Calculations on K2SnBr4 (space group C2/m) with TPSS (remark: doubtful: it includes the strain energy of another functional's geometry) yield a formation energy of -1.4 eV/atom.

Calculations on Lu1 N1 Ni1 Si1 (space group P4/nmm) with DFT (r2SCAN) yield a formation energy of -1.2 eV/atom.

With DFT (r2SCAN), we obtain for SrCd3S4 (space group P4/mmm) a formation energy of -1.1 eV/atom.

With DFT (LDA), we obtain for Cd1 Mg2 O4 Zn1 (space group Cm) (remark: doubtful: it includes the strain energy of another functional's geometry) a formation energy of -2.0 eV/atom.

With RPA@r²SCAN, we obtain for Al1 As1 S4 (space group I-4) a formation energy of -0.7 eV/atom.

Calculations on Pb4 S3 Te1 (space group C2/m) with rSCAN (remark: doubtful: it includes the strain energy of another functional's geometry) yield a formation energy of -0.6 eV/atom.

Calculations on Ge1 Nb1 Si7 W3 (space group P4mm) with rVV10 yield a formation energy of -0.2 eV/atom.

Calculations on La2RuRhGe2 (space group P-4m2) with hybrid DFT (HSE06) (remark: doubtful: it includes the strain energy of another functional's geometry) yield a formation energy of -1.0 eV/atom.